Computed values

6-µm-thick 3C-C drift layer doped to 5 × 10¹⁶ cm⁻³ | PBEsol | formation energy with respect to the binary compounds: 0.0 meV per atom